Calculations on the (10$\bar{1}$) facet of monoclinic MoHf$_{3}$Sc$_{2}$N$_{6}$ [C2/m] with DFT-r2SCAN yield an ionization potential of 2.24 eV.
Calculations on hexagonal ordered Ge$_{0.125}$Si$_{0.875}$ [P6$_{3}$mc] with DFT-r2SCAN yield a volume of 20.4 Å³ per atom.
With DFT-r2SCAN, we obtain for the (001) facet of orthorhombic Y$_{3}$LaN$_{4}$ [Pmn2$_{1}$] a surface energy of 0.86 J/m².
With DFT-PBEsol, we obtain for trigonal BeCu$_{3}$Mg$_{3}$ [P3m1] a net moment of 0.00 μB per atom.
With DFT-r2SCAN, we obtain for tetragonal TcSmGe [P4/nmm] (remark: 4f levels left out) a calculated band gap of 0.00 eV.
Calculations on Be4P2BrCl [I-42m] with r²SCAN+rVV10 yield a volume of 16.6 Å³ per atom.
With DFT-r2SCAN, we obtain for Nb2CoAl3 [Pmna] a shear modulus of 117 GPa and a Young's modulus of 284 GPa.
With r²SCAN+rVV10, we obtain for orthorhombic La$_{3}$AsTe$_{3}$ [Pnma] a bulk modulus of 49 GPa.